| Compound | Symmetry | Case | Method | Remark | Heat of formation [eV per atom] |
|---|---|---|---|---|---|
| FeCo2Ni | I4/mmm | - | PET-OMat-S (machine-learned potential) | - | 0.00 |
| Fe4Pd4Pt5 | I4/m | - | vdW-DF | doubtful: it includes the strain energy of another functional's geometry | -0.12 |
| SrGa2Te4 | Cccm | - | PBEsol | - | -0.72 |
| Sc2AsS | R-3m | - | r²SCAN | - | -1.90 |
| FePt4AgGa2 | P4/mmm | - | SCAN+rVV10 | not the ground state; doubtful: it includes the strain energy of another functional's geometry | -0.46 |
| SrLi2InGe | I4mm | - | r²SCAN | - | -0.43 |
| Ba6Pt5O15 | R32 | - | PBEsol | - | -1.64 |
| Ru3Cu2Co2 | C2/m | - | WC | doubtful: it includes the strain energy of another functional's geometry | 0.23 |
| ordered PbS0.2Se0.2Te0.6 | R3m | - | MACE-MPA-0 (machine-learned potential) | doubtful: it relaxed to a cell whose proportions differ from the given one's by over 8% | -0.31 |
| ordered Sr0.75Ca0.25S | P4/mmm | - | mBEEF | - | -2.40 |
| CsPbSiO3F | P-6m2 | - | SevenNet-0+D3(BJ) (machine-learned potential) | - | -2.08 |
| WTa2Se6 | P-6m2 | - | SevenNet-l3i5 (machine-learned potential) | doubtful: it includes the strain energy of another functional's geometry | -0.72 |
| NiTaF6 | C2/m | - | r²SCAN+rVV10 | - | -2.87 |
| Sb2CuCS2 | P3m1 | - | LDA | doubtful: it includes the strain energy of another functional's geometry | 0.36 |
| Co2AgNi2Al5 | Amm2 | - | PBEsol | - | -0.48 |
| InIrF6 | R-3 | - | r²SCAN | - | -2.14 |
| Ti2ZrSe5Te | P3m1 | - | LDA | doubtful: it includes the strain energy of another functional's geometry | -1.16 |
| Mg4AlSe5 | I4/mmm | - | HSE06 | doubtful: it includes the strain energy of another functional's geometry | -1.21 |
| V5AgC2 | Immm | - | r²SCAN | - | -0.28 |
| CuIn2SbSe2 | I-4m2 | - | PBEsol | - | -0.24 |
| ordered Mg0.5Zn0.5InSn | Ibam | - | optB88-vdW | doubtful: it includes the strain energy of another functional's geometry | 0.00 |
| Ta2Cr | I4/mmm | - | SevenNet-0 (machine-learned potential) | doubtful: it relaxed to a cell whose proportions differ from the given one's by over 8% | -0.03 |
| Ca3AlN3 | Cmcm | - | SevenNet-l3i5 (machine-learned potential) | - | -0.97 |
| FePtAl | P63/mmc | - | BEEF-vdW | - | -0.53 |
| ordered Mg0.5Zn0.5Se | Pmc21 | - | LDA | doubtful: it includes the strain energy of another functional's geometry | -0.93 |
| SiGa | I-4m2 | - | PET-MAD-S 1.6 (machine-learned potential) | - | 0.35 |
| RbKNaAs | P63mc | - | PET-MAD-S 1.6 (machine-learned potential) | - | -0.50 |
| AgAlS2 | R3m | - | vdW-DF-C09 | doubtful: it includes the strain energy of another functional's geometry | -0.85 |
| Cu9In2Ge | I4/mmm | ordered, space group I4/mmm, 67% unlike pairs | PBEsol | - | 0.02 |
| Co3RuNi4Si4 | P-1 | - | HSE06 | doubtful: it includes the strain energy of another functional's geometry | -0.33 |
| MnFePtNi | P4mm | - | MACE-MPA-0 (machine-learned potential) | not the ground state | -0.11 |
| Cu2HgSiSeTe3 | Cm | - | rev-vdW-DF2 | doubtful: it includes the strain energy of another functional's geometry | -0.10 |